DFT results

Zn-doped Σ17(410)[001] symmetric tilt grain boundary in fcc Cu, 0.79 nm² per solute atom by PBEsol (remark: only its sign in r2SCAN was checked against measurements) -> solute-induced change in the work of separation per solute atom in the Rice-Wang model, solute staying where cleavage leaves it (negative = embrittling) -0.08 eV
(2×1)-reconstructed Si(100) surface with each dimer atom capped by one H, F atom (in F2Si; bonded to Si; one of 2 alike) of reacted SiF2 (inserted into a surface Si-Si bond), coverage = 0.85/nm2 by HSE06 ΔSCF on r²SCAN+rVV10 geometries (remark: its lab check passed, but had no case like this; other products may be lower) -> F 1s core-level binding energy (CLBE, from the surface's pre-adsorption vacuum level, aligned to one measured peak) 690.67 eV
gas-phase ion-pair process e⁻ + Ga(SiH3)2 → Ga(SiH3)⁺ + SiH3⁻ + e⁻ by PBE0-D3(BJ)//ωB97X-D3(BJ) (remark: not checked against measurements) -> 0 K thermochemical threshold energy 7.54 eV
Si0.5Ge0.5(100)-(2×1), with one H on each dimer atom, band of the Si-Si stretch of Si bonded to three C and Si (mixed with the motion of the slab's own bonds; one mode per cell) at the reacting site after the step Si-H* + SiMe3(NMe2) → Si-SiMe3* + HNMe2, 1.2 nm² cell by PBEsol (remark: not checked against measurements; one random arrangement of the alloy; the product may have lower forms; rough, from few k-points) -> IIR per cell (in-plane, x + y) 9.4 km/mol
a Si dangling bond (backed by two Si and one O) near the interface of Al-doped HfO2/SiO2 on Si(001), 0.6 Å into the Si from interface 1, the upper (001) face of Si against SiO2 by HSE06 (remark: one site in one model) -> net spin moment of the cell at charge 0 1 μB, length of the shortest bond formed by the Si atom, with O, charge state 0 1.645 Å, intrinsic atomic orbital charge, Si atom, q = 0 0.55 e, largest atomic Hirshfeld spin population, on Si, charge state 0 0.59 μB
amorphous InGaZnO4, O atom (of those within 4 Å) whose 1s level changes most at an O vacancy (charge +2) by r²SCAN ΔSCF (remark: not checked against measurements; a learned potential made the glass; without the cell's charged background, about 0.2 eV higher per unit of positive charge; some sites include a lasting rearrangement of the glass) -> average O 1s chemical shift from the mean oxygen binding energy in the defect-free film (64 sites) 0.38 eV, O 1s core-level binding energy shift relative to the O average in the defect-free film (minimum over 64 sites) -0.61 eV, O 1s BE shift vs. the defect-free film's O mean (highest of 64 sites) 1.25 eV, average O 1s BE shift for the 3 sites with 2 Ga and 2 Zn nearest neighbors (vs. the O mean in the defect-free film) 0.42 eV, average O 1s BE shift for the 4 sites with 2 In and 1 Ga nearest neighbors (vs. the O mean in the defect-free film) 0.22 eV, average O 1s binding energy shift of the 9 O atoms coordinated by 2 In, 1 Ga and 1 Zn, with respect to the O average in the defect-free film 0.43 eV
two-atom system of uncharged F and Y in free space, lowest electronic state found, positive when Y carries the partial positive charge by scalar-relativistic r²SCAN -> μ(R = 1 Å) -3.20 D, μ(R = 1.1 Å) -3.27 D, μ(R = 1.2 Å) -2.79 D, μ(R = 1.3 Å) -2.12 D, μ(R = 1.4 Å) -1.43 D, μ(R = 1.5 Å) -0.79 D
C2H2/Ru(0001) by detailed balance with unit sticking on rev-vdW-DF2 (remark: this method missed its lab check on binding energies) -> log10 k_des(200 °C) in s⁻¹ -17.1, log10 k_des(300 °C) in s⁻¹ -11.2, log10 k_des(400 °C) in s⁻¹ -7.1
gaseous RuF(CO)3, name: tricarbonylfluororuthenium by binary-encounter-Bethe (BEB) theory on Hartree-Fock orbitals with an ωB97M-V threshold (remark: not checked against measurements; Hartree-Fock's electronic state may differ from DFT's) -> maximum total electron ionization cross section σ_max 13.0 Å², electron kinetic energy at the ionisation cross-section peak (E_peak) 100 eV
gas-phase reaction CoI2 → Co + I2 by RPBE//PBE0-D3(BJ) (remark: not checked against measurements; spin-orbit coupling is treated only roughly) -> ΔH_298K of reaction 374.2 kJ mol⁻¹
a-Si3N4 with 4.3 NH2/nm² and 4.3 NH/nm², C atom (in C5HF6O2, which has no bond to the surface; bonded to 3 F and C; one of 2 alike) of reacted hexafluoroacetylacetone (enol) (split into C5HF6O2 (with no bond to the surface) and H (on N)), coverage = 0.86/nm2 by HSE06 ΔSCF on r²SCAN+rVV10 geometries (remark: its lab check passed, but had no case like this; one small patch, and a learned potential made the glass; the surface is metastable, as it has a lower form; other products may be lower) -> C 1s core-level binding energy (CLBE, from the surface's pre-adsorption vacuum level, aligned to one measured peak) 296.37 eV
the reaction N2* → 2 N* on Mo(321) by rev-vdW-DF2 (remark: this method missed its lab check) -> activation barrier relative to the adsorbed reactant 0.22 eV, saddle-point energy with respect to the gaseous reactant -1.69 eV